Relaxed structures from a DFT study of an extra Cl atom in amorphous Ta50Si20N30

They can include metastable forms, forms that only their symmetry keeps from distorting, and reference structures, such as a clean host or a free molecule. Many lattices were held, and may come from another functional. Learned potentials proposed many of the starting structures, and made any amorphous part.

A cell of the glass with one added Cl atom (1 Cl, 33 N, 22 Si and 55 Ta atoms), relaxed in r2SCAN:
111
Lattice="11.1621 -0.0976 -0.174 -0.0972 11.5372 -0.1223 -0.1729 -0.1201 11.6231" pbc="T T T"
Ta 3.028 11.501 0.143
Ta 9.061 1.681 0.166
Cl 9.595 5.304 0.314
N 5.439 7.906 0.253
N 6.813 5.232 0.369
Ta 3.421 8.638 0.364
Ta 6.478 3.16 0.617
N 4.181 4.109 0.551
Ta 4.95 6.006 0.836
Si 0.118 2.941 1.026
N 9.126 11.395 0.956
Ta 2.186 4.856 1.244
N 2.949 6.748 1.182
Si 0.921 9.251 1.358
Ta 0.33 0.209 1.544
Ta 6.928 0.194 1.537
Ta 3.926 2.316 1.658
Ta 9.047 9.479 1.744
N 2.292 1.067 1.937
Ta 10.439 7.012 1.881
Si 4.602 10.355 1.976
N 8.304 7.603 2.115
Ta 6.298 8.436 2.145
Ta 7.569 5.695 2.212
Si 8.798 3.043 2.341
N 5.914 2.064 2.361
N 5.64 6.417 2.607
N 2.953 3.653 2.84
Ta 2.064 7.556 2.911
Ta 9.204 0.548 3.249
Ta 1.288 2.537 3.296
Si 9.741 4.944 3.353
Si 0.786 5.359 3.417
Ta 2.763 11.408 3.374
Si 5.229 0.823 3.527
N 0.124 0.66 3.594
N 9.275 10.008 3.724
Ta 0.21 9.951 3.806
Si 6.614 10.48 3.812
Ta 6.626 3.341 3.979
N 2.261 9.451 4.148
Ta 8.677 7.992 4.243
N 3.554 6.952 4.327
Ta 4.251 8.996 4.284
N 4.999 4.353 4.431
Ta 3.095 4.894 4.511
Si 0.081 7.483 4.567
Ta 5.71 6.472 4.66
Si 8.029 5.385 4.809
N 5.759 1.712 5.025
Ta 9.367 3.073 5.054
N 9.154 1.028 5.258
Si 2.759 1.488 5.398
Si 0.843 3.708 5.501
Ta 8.727 10.601 5.697
Ta 0.217 1.083 5.767
Ta 4.903 11.372 5.779
Si 6.706 8.897 5.855
Ta 10.394 5.699 5.982
N -0.054 10.56 5.983
Ta 2.354 7.362 6.096
Ta 2.23 10.451 6.144
Ta 4.732 3.193 6.247
Ta 7.29 1.615 6.495
Si 8.261 6.999 6.565
Ta 10.878 8.574 6.721
Si 4.568 5.844 6.983
N 8.777 3.023 7.065
Ta 7.266 4.506 7.084
Ta 4.54 8.735 7.186
Ta 2.364 4.517 7.392
N 8.468 0.39 7.656
N 5.638 0.773 7.659
Ta 10.755 3.501 7.652
N 0.129 1.359 7.924
Ta 2.277 1.499 7.883
Ta 6.869 10.57 7.943
N 3.778 2.978 8.101
N 2.415 11.095 8.164
Ta 10.119 11.093 8.185
Si 0.918 6.638 8.26
Si 8.717 8.78 8.293
Ta 6.447 7.16 8.382
N 0.333 9.691 8.571
Ta 9.609 6.328 8.672
Ta 2.379 9.111 8.878
Ta 8.627 2.19 8.961
Ta 5.847 2.436 9.03
N 1.356 3.442 8.996
Ta 4.324 11.279 8.966
N 4.574 7.983 9.138
Si 5.34 4.925 9.154
N 9.544 4.289 9.31
Ta 3.301 6.398 9.28
N 9.686 0.703 10.022
Ta 0.484 1.663 10.041
Ta 3.219 3.558 10.098
Ta 7.637 4.884 10.098
Si 7.903 7.695 10.313
Ta 5.712 9.139 10.411
Si 6.633 0.095 10.538
Ta 0.405 9.914 10.532
N 3.625 9.929 10.458
N 7.53 2.812 10.585
Ta 0.158 4.318 10.595
Ta 8.716 10.317 10.636
N 2.101 5.221 10.737
Si 4.639 1.433 11.008
N 1.092 0.199 11.233
Ta 1.149 7.035 11.183
Si 9.996 8.049 11.211

A cell of the glass after its guest was taken out (33 N, 22 Si and 55 Ta atoms), relaxed in r2SCAN:
110
Lattice="11.1621 -0.0976 -0.174 -0.0972 11.5372 -0.1223 -0.1729 -0.1201 11.6231" pbc="T T T"
Ta 9.066 1.709 0.134
Ta 2.977 11.502 0.11
N 5.435 7.899 0.241
N 6.931 5.263 0.339
Ta 3.424 8.637 0.381
Ta 6.477 3.175 0.61
N 4.206 4.117 0.563
Ta 4.994 5.992 0.837
N 9.146 11.422 0.943
Si 0.06 3.028 1.045
N 2.974 6.743 1.209
Ta 2.16 4.859 1.275
Si 0.939 9.254 1.389
Ta 0.319 0.205 1.549
Ta 6.953 0.223 1.536
Ta 3.904 2.324 1.634
Ta 9.103 9.497 1.737
N 2.273 1.072 1.917
Ta 10.439 6.99 1.906
Si 4.613 10.372 1.956
N 8.328 7.636 2.114
Ta 6.314 8.453 2.124
Ta 7.586 5.751 2.219
N 5.896 2.074 2.348
Si 8.721 3.016 2.287
N 5.616 6.445 2.603
N 2.942 3.641 2.849
Ta 2.073 7.555 2.924
Ta 9.206 0.571 3.246
Si 9.74 4.857 3.182
Ta 1.263 2.539 3.3
Ta 2.766 11.414 3.357
Si 5.227 0.833 3.515
Si 0.762 5.397 3.529
N 0.134 0.658 3.607
N 9.286 10.03 3.728
Ta 0.221 9.963 3.811
Si 6.624 10.479 3.803
Ta 6.637 3.344 3.975
Ta 8.662 8.025 4.247
N 2.277 9.455 4.158
N 3.565 6.952 4.342
Ta 4.266 8.996 4.278
N 5.004 4.359 4.403
Ta 3.099 4.885 4.512
Ta 5.741 6.454 4.646
Si 0.072 7.513 4.57
Si 8.094 5.388 4.761
N 5.753 1.723 5.02
Ta 9.386 3.087 5.026
N 9.17 1.037 5.261
Si 2.765 1.489 5.396
Si 0.859 3.694 5.524
Ta 8.73 10.612 5.698
Ta 0.221 1.074 5.775
Ta 4.931 11.361 5.771
Si 6.715 8.893 5.883
Ta 10.427 5.698 5.957
N -0.048 10.557 6.008
Ta 2.339 7.362 6.098
Ta 2.253 10.453 6.14
Ta 4.742 3.214 6.244
Ta 7.303 1.621 6.467
Si 8.278 6.987 6.555
Ta 10.872 8.571 6.736
Si 4.547 5.866 6.972
N 8.798 3.038 7.059
Ta 7.28 4.5 7.061
Ta 4.53 8.727 7.181
Ta 2.359 4.526 7.415
N 5.642 0.766 7.65
N 8.471 0.393 7.653
Ta 10.769 3.514 7.668
N 0.136 1.359 7.944
Ta 2.277 1.49 7.89
Ta 6.874 10.578 7.958
N 3.771 2.977 8.093
N 2.397 11.085 8.163
Ta 10.118 11.089 8.185
Si 0.904 6.631 8.265
Si 8.713 8.776 8.294
Ta 6.449 7.152 8.367
N 0.323 9.683 8.599
Ta 9.595 6.339 8.69
Ta 8.621 2.16 8.937
Ta 2.365 9.106 8.886
Ta 5.838 2.428 9.007
N 1.355 3.445 9.039
Ta 4.312 11.272 8.958
Si 5.352 4.911 9.1
N 4.565 7.971 9.131
Ta 3.296 6.389 9.305
N 9.543 4.356 9.411
N 9.682 0.681 10.017
Ta 0.459 1.67 10.067
Ta 3.241 3.545 10.11
Ta 7.632 4.858 10.118
Si 7.864 7.686 10.313
Ta 5.688 9.135 10.393
Si 6.62 0.081 10.541
N 3.612 9.92 10.462
N 7.513 2.789 10.556
Ta 0.17 4.337 10.594
Ta 0.34 9.842 10.56
Ta 8.692 10.295 10.64
N 2.12 5.221 10.769
Si 4.634 1.419 11.003
N 1.029 0.148 11.211
Si 9.937 7.908 11.223
Ta 1.129 7.013 11.251

A cell of the glass after its guest was taken out (33 N, 22 Si and 55 Ta atoms), relaxed in r2SCAN:
110
Lattice="11.1621 -0.0976 -0.174 -0.0972 11.5372 -0.1223 -0.1729 -0.1201 11.6231" pbc="T T T"
Ta 9.096 1.909 0.091
Ta 2.829 11.395 0.084
N 6.746 5.131 0.314
N 5.48 7.908 0.302
Ta 3.468 8.577 0.33
Ta 6.348 3.084 0.464
N 4.155 4.123 0.604
Ta 4.963 6.024 0.897
N 9.215 0.079 0.993
Si 0.108 3.046 1.046
N 2.963 6.727 1.238
Si 0.938 9.284 1.208
Ta 2.188 4.799 1.305
Ta 0.304 0.279 1.443
Ta 6.994 0.278 1.586
Ta 3.878 2.272 1.621
Ta 9.152 9.67 1.657
N 2.264 1.061 1.865
Ta 7.768 5.851 1.927
Si 4.597 10.389 1.928
Ta 10.526 7.217 1.994
N 8.402 7.809 2.178
Ta 6.342 8.46 2.189
N 5.872 2.112 2.305
Si 8.612 3.109 2.262
N 5.797 6.414 2.606
N 2.943 3.593 2.875
Ta 2.119 7.628 2.939
Si 9.824 4.888 3.028
Ta 9.418 0.711 3.157
Ta 1.236 2.46 3.31
Ta 2.817 -0.056 3.515
Si 5.223 0.837 3.482
N 0.474 0.511 3.656
Si 0.764 5.56 3.691
Ta 0.206 9.955 3.69
N 9.315 10.151 3.698
Si 6.651 10.499 3.834
Ta 6.654 3.361 3.972
N 2.286 9.54 4.085
N 3.619 6.986 4.343
Ta 8.713 8.153 4.295
Ta 4.285 9.055 4.321
N 5.056 4.437 4.453
Ta 3.138 4.871 4.464
Si 8.147 5.439 4.641
Ta 5.777 6.527 4.687
Si 0.187 7.64 4.702
Ta 9.431 3.126 4.906
N 5.758 1.731 4.973
N 9.289 1.066 5.209
Si 2.802 1.518 5.467
Si 0.888 3.742 5.489
Ta 8.802 10.643 5.712
Ta 0.245 1.074 5.831
Ta 4.912 11.397 5.796
Ta 10.449 5.736 5.899
Si 6.76 8.944 5.941
N -0.002 10.565 6.081
Ta 2.456 7.296 6.157
Ta 7.384 1.629 6.338
Ta 4.789 3.182 6.261
Ta 2.31 10.378 6.252
Si 8.317 6.999 6.542
N 8.815 3.045 6.949
Ta 10.86 8.591 6.875
Ta 7.319 4.539 7.002
Si 4.674 5.836 7.021
Ta 4.587 8.7 7.279
Ta 2.423 4.537 7.382
N 8.506 0.406 7.579
N 5.609 0.808 7.621
Ta 10.804 3.5 7.593
N 0.109 1.392 7.97
Ta 2.262 1.533 7.98
Ta 6.865 10.663 7.992
N 3.803 3.016 8.116
N 2.236 11.095 8.204
Ta 10.108 11.12 8.231
Si 0.924 6.621 8.259
Si 8.662 8.814 8.327
Ta 6.614 7.125 8.459
Ta 9.628 6.318 8.709
Ta 8.611 2.201 8.838
Ta 2.113 9.13 8.949
N 0.205 9.68 8.887
Ta 4.199 11.19 8.909
Ta 5.823 2.365 9.006
N 1.367 3.445 9.025
N 9.601 4.185 9.187
Si 5.433 4.932 9.175
N 4.769 7.897 9.207
Ta 3.335 6.473 9.304
N 9.639 0.75 9.994
Ta 0.442 1.642 10.142
Ta 3.233 3.643 10.104
Ta 7.786 4.873 10.185
Ta 10.474 8.783 10.388
Ta 5.668 9.184 10.434
N 3.512 9.844 10.414
N 7.488 2.803 10.465
Si 8.012 7.842 10.493
Si 6.39 0.187 10.604
Ta 0.163 4.358 10.585
Ta 8.481 10.527 10.609
N 2.113 5.245 10.774
Si 4.346 1.427 10.891
N 0.959 0.062 11.135
Si 9.638 6.279 11.351
Ta 1.077 6.91 11.359

A cell of the glass with one added Cl atom (1 Cl, 33 N, 22 Si and 55 Ta atoms), relaxed in r2SCAN:
111
Lattice="11.1621 -0.0976 -0.174 -0.0972 11.5372 -0.1223 -0.1729 -0.1201 11.6231" pbc="T T T"
Ta 2.659 11.425 -0.061
N 7.659 9.132 0.08
Ta 9.149 2.048 0.155
Ta 4.585 5.954 0.215
N 5.329 7.878 0.339
Ta 6.237 3.144 0.529
N 6.567 5.236 0.5
Ta 3.465 8.728 0.574
N 4.107 4.024 0.734
Si 0.406 2.873 0.936
Si 9.867 4.642 0.95
N 9.143 0.11 1.09
N 2.989 6.752 1.338
Ta 0.248 0.22 1.416
Si 0.817 9.209 1.431
Ta 2.148 4.787 1.5
Ta 9.2 9.564 1.624
Ta 7.034 0.453 1.692
Ta 3.826 2.187 1.664
N 2.216 0.919 1.837
Ta 6.553 8.713 1.807
Si 4.691 10.545 1.914
Ta 7.8 5.617 2.015
Ta 10.508 6.978 2.023
N 8.437 7.635 2.203
N 5.81 2.168 2.385
Si 8.611 3.115 2.417
Cl 5.616 6.656 2.825
N 2.918 3.527 2.96
Ta 2.084 7.535 3.016
Ta 9.521 0.81 3.168
Ta 1.194 2.368 3.356
Ta 2.689 11.373 3.398
Si 5.191 0.866 3.556
Si 0.288 5.066 3.633
N 9.31 10.117 3.62
N 0.49 0.346 3.677
Si 6.638 10.418 3.82
Ta 6.614 3.439 4.046
Ta 0.173 9.781 3.979
N 2.316 9.439 4.218
Ta 8.641 8.049 4.286
Ta 4.276 8.951 4.296
N 4.966 4.497 4.508
Ta 2.985 4.862 4.529
N 3.46 6.926 4.504
Si 8.236 5.384 4.681
Si 0.078 7.377 4.656
N 5.732 1.756 5.038
Ta 9.5 3.1 4.95
N 9.246 1.046 5.195
Ta 5.872 6.348 5.271
Si 2.807 1.447 5.481
Si 0.903 3.619 5.59
Ta 8.76 10.619 5.662
Ta 0.246 1.008 5.84
Ta 4.974 11.308 5.78
Si 6.76 8.928 5.977
N -0.028 10.505 6.047
Ta 10.472 5.652 6.067
Ta 2.327 7.377 6.217
Ta 2.373 10.401 6.244
Ta 4.709 3.261 6.265
Ta 7.317 1.637 6.443
Si 8.25 6.929 6.554
Ta 10.842 8.57 6.796
N 8.79 3.03 6.992
Ta 7.21 4.48 7.157
Si 4.501 5.813 7.205
Ta 4.553 8.662 7.275
Ta 2.299 4.547 7.483
N 8.504 0.404 7.576
N 5.655 0.721 7.657
Ta 10.787 3.318 7.66
N 0.14 1.3 8.011
Ta 2.254 1.5 8.03
Ta 6.917 10.605 8.034
N 3.755 3.023 8.124
N 2.31 11.068 8.215
Ta 10.032 11.114 8.332
Si 0.953 6.681 8.368
Ta 6.645 7.135 8.512
Si 8.715 8.79 8.496
Ta 9.633 6.213 8.603
N 0.227 9.699 8.702
Ta 8.552 2.219 8.925
Ta 4.26 11.206 8.916
Ta 5.752 2.37 9.009
Ta 2.127 9.15 8.994
N 1.315 3.381 9.156
N 9.565 4.194 9.211
N 4.787 7.958 9.184
Si 5.523 4.926 9.299
Ta 3.374 6.483 9.384
N 9.604 0.812 10.047
Ta 3.221 3.616 10.107
Ta 0.427 1.602 10.228
Ta 7.927 4.928 10.507
Ta 10.746 9.124 10.455
Ta 5.643 9.226 10.478
N 3.52 9.86 10.482
N 7.442 2.84 10.578
Ta 0.159 4.483 10.644
Si 8.008 7.747 10.565
Si 6.33 0.273 10.709
Ta 8.426 10.644 10.665
Si 4.257 1.432 10.898
N 2.185 5.242 10.932
N 0.579 11.231 10.87
Si 9.886 6.598 11.165
Ta 1.249 7.022 11.372

A cell of the glass after its guest was taken out (33 N, 22 Si and 55 Ta atoms), relaxed in r2SCAN:
110
Lattice="11.1621 -0.0976 -0.174 -0.0972 11.5372 -0.1223 -0.1729 -0.1201 11.6231" pbc="T T T"
Ta 2.632 11.417 -0.045
Ta 9.147 2.091 0.178
N 7.601 9.13 0.159
Ta 4.586 5.969 0.261
N 5.307 7.856 0.405
Ta 6.225 3.13 0.529
N 6.545 5.213 0.496
N 4.097 4.023 0.736
Ta 3.473 8.741 0.68
Si 0.372 2.895 0.959
Si 9.748 4.695 0.998
N 9.144 0.137 1.11
Ta 0.217 0.226 1.436
N 2.987 6.736 1.365
Si 0.768 9.196 1.448
Ta 2.152 4.78 1.487
Ta 7.056 0.492 1.716
Ta 3.782 2.189 1.655
Ta 9.143 9.572 1.661
N 2.193 0.894 1.861
Si 4.733 10.566 1.912
Ta 10.47 6.975 2.035
Ta 6.485 8.556 1.969
Ta 7.57 5.759 2.113
N 8.459 7.646 2.215
N 5.755 2.164 2.38
Si 8.55 3.163 2.422
N 2.861 3.495 2.953
Ta 2.083 7.551 3.022
Ta 9.481 0.852 3.199
Ta 1.161 2.347 3.374
Ta 2.69 11.293 3.392
Si 5.188 0.847 3.557
Si 0.239 5.04 3.647
N 0.455 0.333 3.682
N 9.303 10.121 3.654
Si 6.687 10.452 3.831
Ta 6.627 3.423 4.045
Ta 0.139 9.786 3.999
Ta 4.381 8.949 4.191
N 3.643 6.874 4.279
Ta 8.612 8.051 4.303
N 4.892 4.365 4.425
N 2.334 9.301 4.353
Ta 2.964 4.871 4.498
Ta 5.709 6.26 4.51
Si 8.222 5.416 4.699
Si 0.07 7.369 4.653
N 5.746 1.725 5.036
Ta 9.481 3.128 4.992
N 9.278 1.059 5.24
Si 2.807 1.402 5.464
Si 0.903 3.629 5.606
Ta 8.778 10.625 5.694
Ta 4.976 11.328 5.806
Ta 0.256 1.001 5.873
Ta 2.39 7.504 6.022
Si 6.807 8.882 6.043
Ta 10.451 5.653 6.062
N -0.007 10.5 6.056
Ta 4.708 3.211 6.239
Ta 2.404 10.398 6.266
Ta 7.339 1.619 6.444
Si 8.249 6.941 6.603
Ta 10.856 8.569 6.802
N 8.803 3.032 7.014
Ta 7.246 4.5 6.995
Si 4.68 5.893 7.009
Ta 4.58 8.694 7.258
Ta 2.396 4.558 7.436
N 8.521 0.399 7.61
N 5.663 0.737 7.669
Ta 10.819 3.36 7.697
N 0.152 1.305 8.027
Ta 2.266 1.496 8.008
N 3.783 3.024 8.107
Ta 6.92 10.618 8.078
N 2.31 11.072 8.241
Si 1.051 6.691 8.257
Ta 10.037 11.11 8.395
Si 8.73 8.78 8.549
Ta 9.717 6.227 8.649
Ta 6.642 7.166 8.566
N 0.24 9.702 8.72
Ta 8.571 2.229 8.931
Ta 4.263 11.203 8.938
Ta 5.769 2.364 9.024
Ta 2.149 9.145 8.978
N 1.356 3.418 9.144
N 9.592 4.191 9.24
Si 5.541 4.926 9.169
N 4.779 7.985 9.196
Ta 3.451 6.449 9.356
N 9.595 0.834 10.084
Ta 3.251 3.635 10.087
Ta 0.445 1.603 10.234
Ta 7.91 4.935 10.428
Ta 10.716 9.103 10.474
Ta 5.615 9.222 10.543
N 3.496 9.85 10.522
N 7.434 2.861 10.558
Si 8.004 7.772 10.631
Si 6.32 0.271 10.729
Ta 0.194 4.472 10.672
Ta 8.422 10.639 10.704
Si 4.243 1.423 10.903
N 2.207 5.261 10.892
N 0.55 11.244 10.889
Si 9.882 6.571 11.185
Ta 1.267 7.022 11.395

A cell of the glass after its guest was taken out (33 N, 22 Si and 55 Ta atoms), relaxed in r2SCAN:
110
Lattice="11.1621 -0.0976 -0.174 -0.0972 11.5372 -0.1223 -0.1729 -0.1201 11.6231" pbc="T T T"
Ta 2.647 11.401 -0.041
Ta 9.198 2.107 0.147
N 5.222 7.741 0.218
N 7.576 9.125 0.159
N 6.645 5.22 0.368
Ta 6.176 3.143 0.492
N 4.166 4.165 0.705
Ta 3.471 8.692 0.654
Si 0.424 2.895 0.95
Si 9.747 4.646 0.996
N 9.159 0.14 1.099
Ta 4.996 6.023 1.197
N 2.934 6.75 1.33
Ta 0.218 0.216 1.438
Si 0.704 9.175 1.443
Ta 2.174 4.783 1.453
Ta 3.711 2.251 1.608
Ta 9.143 9.564 1.628
Ta 7.09 0.564 1.714
N 2.19 0.897 1.847
Ta 6.487 8.519 1.918
Si 4.774 10.545 1.877
Ta 10.442 6.926 2.057
Ta 7.589 5.754 2.22
N 8.456 7.64 2.199
N 5.698 2.191 2.353
Si 8.528 3.103 2.408
N 2.881 3.498 2.966
Ta 2.045 7.55 3.014
Ta 9.48 0.807 3.217
Ta 1.173 2.335 3.37
Ta 2.722 11.279 3.368
Si 5.169 0.867 3.515
Si 0.22 5 3.647
N 9.298 10.116 3.642
N 0.463 0.312 3.678
Si 6.687 10.414 3.769
Ta 6.611 3.42 4.03
Ta 0.125 9.768 4.008
Ta 4.36 8.922 4.156
N 3.608 6.876 4.28
Ta 8.588 8.055 4.277
N 2.322 9.302 4.344
Ta 5.72 6.236 4.39
N 4.871 4.325 4.482
Ta 2.956 4.869 4.479
Si 8.25 5.408 4.729
Si 0.049 7.355 4.662
N 5.746 1.707 5.021
Ta 9.504 3.118 4.973
N 9.272 1.055 5.249
Si 2.817 1.381 5.473
Si 0.939 3.601 5.619
Ta 8.758 10.629 5.686
Ta 5.022 11.289 5.771
Ta 0.258 0.997 5.87
Ta 2.388 7.501 6.024
Si 6.796 8.854 6.031
Ta 10.526 5.641 6.109
N -0.006 10.495 6.057
Ta 4.696 3.202 6.261
Ta 2.408 10.406 6.251
Ta 7.325 1.635 6.443
Si 8.279 6.939 6.595
Ta 10.854 8.573 6.829
N 8.814 3.042 7.001
Ta 7.246 4.494 7.016
Si 4.664 5.911 7.002
Ta 4.563 8.69 7.222
Ta 2.407 4.582 7.476
N 8.501 0.409 7.608
N 5.647 0.74 7.653
Ta 10.838 3.347 7.703
N 0.163 1.302 8.019
Ta 2.277 1.524 8.035
Ta 6.905 10.622 8.061
N 3.784 3.052 8.152
N 2.328 11.092 8.219
Si 1.053 6.711 8.288
Ta 10.028 11.117 8.362
Ta 6.63 7.191 8.532
Si 8.72 8.798 8.51
Ta 9.711 6.237 8.65
N 0.265 9.731 8.723
Ta 8.577 2.227 8.921
Ta 4.272 11.211 8.93
Ta 5.766 2.383 9.014
Ta 2.169 9.148 8.973
N 1.364 3.412 9.18
N 9.601 4.192 9.207
Si 5.546 4.961 9.179
N 4.741 8.006 9.155
Ta 3.415 6.481 9.409
N 9.586 0.804 10.07
Ta 0.433 1.584 10.23
Ta 3.252 3.74 10.181
Ta 7.915 4.901 10.444
Ta 10.7 9.117 10.433
N 7.44 2.848 10.543
Ta 5.606 9.216 10.542
N 3.505 9.853 10.514
Si 8.001 7.795 10.595
Ta 0.154 4.466 10.664
Ta 8.399 10.634 10.7
Si 6.291 0.284 10.76
Si 4.193 1.441 10.866
N 2.118 5.307 10.863
N 0.566 11.238 10.908
Si 9.842 6.584 11.197
Ta 1.195 7.032 11.409
